Computed values

orthorhombic La₅PdAg₂ (space group Pbam) was studied in r2SCAN, where its Ag 4d orbital occupancy per atom equals 9.7 and its Ag 4d-band center vs. EF (occupied states) equals -5.01 eV. Within r2SCAN, orthorhombic Y₅Ga₂Si₂ (space group Cmce) is found to have a Si 3p orbital occupancy per atom of 3.1 and a Si 3p-band center vs. EF (occupied states) of -2.39 eV. Within r²SCAN+rVV10, monoclinic Y₂At₃ (space group C2/m) is found to have an Y 4d orbital occupancy per atom of 1.9, a centroid of the occupied Y 4d PDOS (E_VBM = 0) of -1.87 eV, an At 6p orbital occupancy per atom of 5.2 and a centroid of the occupied At 6p PDOS (E_VBM = 0) of -3.59 eV. Within r²SCAN+U, ZnCo3F8 (space group C222) is found to have a Zn 3d orbital occupancy per atom of 10, a centroid of the occupied Zn 3d PDOS (E_VBM = 0) of -4.07 eV, a Co 3d orbital occupancy per atom of 7.1, a centroid of the occupied Co 3d PDOS (E_VBM = 0) of -2.17 eV, a F 2p orbital occupancy per atom of 5.7 and a centroid of the occupied F 2p PDOS (E_VBM = 0) of -3.93 eV.